First-principles data

compound	space group	system	functional	remark	result
Sc2SbO2	I4/mmm	-	DFT (r2SCAN)	-	E_form -2.82 eV atom⁻¹
AlIn2AsSb2	I-4m2, No. 119	(001) plane strained biaxially by +4.5%, remaining dimensions unchanged	DFT (r2SCAN)	-	strain energy per atom 40.70 meV atom⁻¹; average of the two in-plane principal stresses (tension taken as positive) 4.195 GPa
Al3Cu4Ti	I4/mmm, No. 139	-	DFT (r2SCAN)	-	E_form -0.24 eV atom⁻¹
ordered In0.75Ga0.25Se0.75S0.25	Cm, No. 8	uniaxial [001] strain of +0.5%	r2SCAN+D3(BJ)	-	a 16.71 Å; unit cell dimension b 3.906 Å; length of lattice vector c 6.822 Å; ρ_calc 5.139 g/cm^3; average nearest-neighbor distance 2.530 Å; minimum first-shell distance around Se 2.458 Å
SrMg2O3	Immm	-	MACE-MPA-0+D3(BJ) (machine-learned potential)	-	E_form -2.92 eV atom⁻¹
Ag2Cu5Al	I4/mmm	-	DFT (PBEsol)	-	ρ(300 K) 4.5 μΩ-cm
BaLaTeS	C2/m	-	PET-OMAD-S (machine-learned potential)	-	Hill shear modulus 21.61 GPa; E_VRH 56.55 GPa; ω_max(Γ) of the simulation cell 205.1 cm-1; energy of mixing ΔE_mix (reference states: BaLaTe2 and BaLaS2, both in space group R-3m) 43.70 meV atom⁻¹; νH 0.309; vL (polycrystal) 3.694 km/s
AlCu2Ni	F-43m, No. 216	-	HSE12s	-	calculated band gap Eg 0.00 eV
InNi4Y	F-43m, No. 216	-	GAM	-	E_form -0.33 eV atom⁻¹
HfScN	P-6m2, No. 187	-	DFT (PBEsol)	-	lowest optical phonon frequency at Γ (imaginary shown as negative) 45.00 cm-1
TaInO4	I4_1md, No. 109	-	r2SCAN+D3(BJ)	-	E_form -2.59 eV atom⁻¹
Pd5Ag3	Cmmm	-0.8% uniaxial strain along [010]	DFT (r2SCAN)	without LO-TO splitting	highest phonon wavenumber at q = 0 (without LO–TO splitting) 201 cm-1
SnAlAgS4	I-4, No. 82	-	DFT (r2SCAN)	-	reciprocal of the direction-averaged inverse hole effective mass 1.790 m0; ω_max(Γ) of the simulation cell 446.7 cm-1
Zr2VC3	Immm	-	PET-MAD-S 1.6 (machine-learned potential)	without LO-TO splitting	highest phonon wavenumber at q = 0 (without LO–TO splitting) 654 cm-1
In2GaB2N5	Cm, No. 8	-	DFT (r2SCAN)	-	average distance from In to its 4 nearest neighbors 2.131 Å
NiGaLa2O6	R-3, No. 148	-	HISS	-	net magnetization 0.10 Bohr magnetons per atom